{"compound": "tungsten", "space_group": "Im-3m", "system": "Te(W)", "method": "PBEsol + defect scattering theory", "remark": "spin-orbit coupling would change it", "dρ_0/dc (c → 0) [μΩ cm per at.%]": 8.59}